{"compound": "InP (indium phosphide)", "system": "S_P, charge +1, no free-carrier scattering, 1e20 defects/cm³", "method": "PBEsol (partly with r2SCAN force constants) + T-matrix and Boltzmann transport", "remark": "the same calculation in r2SCAN missed its lab check on dopants that give free carriers; the defect's scattering is probably a little low", "mean phonon-defect scattering rate from the force-constant change alone (0.5 THz) [ns⁻¹]": 0.0036, "mean phonon-defect scattering rate from the force-constant change alone (1 THz) [ns⁻¹]": 0.15, "mean phonon-defect scattering rate from the force-constant change alone (1.5 THz) [ns⁻¹]": 3.4, "mean phonon-defect scattering rate from the force-constant change alone (2 THz) [ns⁻¹]": 12, "mean phonon-defect scattering rate from the force-constant change alone (3 THz) [ns⁻¹]": 2.6}